DFT results

PBEsol run on orthorhombic KRbZnSe2 (potassium rubidium zinc selenide) (space group Ima2, #46) finished: transverse elastic wave velocity in the polycrystal = 1.613 km/s, elastic Debye temperature θD = 172.5 K
r2SCAN run on tetragonal intermetallic Hf2Ru (space group P4/mmm, #123) (remark: without LO-TO splitting) finished: maximum zone-center phonon frequency (no LO-TO splitting) = 206 cm-1
PBEsol run on Al2HF5 (space group C2) finished: isotropic shear modulus μ (Hill approximation) = 55.79 GPa, VRH-averaged elastic modulus E = 109.7 GPa, ω_max(Γ) of the simulation cell = 1829 cm-1, mixing energy relative to AlH3 and AlF3 in the R-3c structure = 20.38 meV atom⁻¹, Poisson's ratio (Voigt–Reuss–Hill average) = -0.017, polycrystalline P-wave velocity = 6.148 km/s
r2SCAN run on tetragonal HfNb2O4 (hafnium niobium oxide) (space group I41/amd, #141) finished: lowest zone-center optical phonon frequency (negative if imaginary) = -232.9 cm-1
HISS+SOC run on AgCuGa2Se4 (space group I-42m), on the lattice of AgCuAl2Se4 finished: calculated min. direct gap = 1.258 eV
HSE06 run on tetragonal intermetallic Nb2MoZn (space group P4/mmm, #123) (remark: doubtful: it includes the strain energy of another functional's geometry) finished: ΔEf = -0.09 eV atom⁻¹
HSE06 run on corundum-type gallium(III) oxide, under biaxial strain of -2.4% in the (10-10) plane finished: calculated band gap = 4.87 eV; vs measured: unstrained Ga2O3 (α, corundum, R-3c): band gap 5.1 eV
PBEsol run on orthorhombic ordered MnFeIn1.5Ga0.5 (space group Fmmm, #69) (remark: not the ground state) finished: ΔEf = 0.22 eV atom⁻¹